## wurtzite CdO in P63mc, (10-10) surface, 9.3 Å film
LDA results
CBM depth below vacuum: 5.63 eV

## (112̄0)-oriented ordered Al₀.₅Ga₀.₅P surface in #156, 5.8 Å slab
HSE06@PBE results
CBM depth below vacuum: 4.27 eV